Simulation summary

Calculations on the band of the Si-O stretch of O bonded to Al and Si (mixed with the Al-O stretch of O bonded to Al and Si; one mode per cell) at the reacting site after the step Al-O-H* + HfCl4 → Al-O-HfCl3* + HCl (earlier: AlMe3 monomer binds at O-H and loses Me as CH4, then H2O replaces the grafted group's Me with OH, releasing CH4 (twice)) on α-cristobalite SiO2(101) surface with 4.9 single silanol groups per nm² (1.6 nm² cell) with PBEsol (remark: the product may have lower forms) yield an average interatomic distance in the bonds that stretch of 1.595 Å.